Computed values

formula	system	theory	remark	VIE [eV]	adiabatic IP [eV]	electron affinity (vertical) [eV]	AEA [eV]	E(neutral) − E(anion) at the anion's equilibrium geometry [eV]
gaseous OsOCl2	name: dichlorooxoosmium	PBE0-D3(BJ)//ωB97X-D3(BJ)	not checked against measurements	9.19	9.08	2.08	2.35	2.60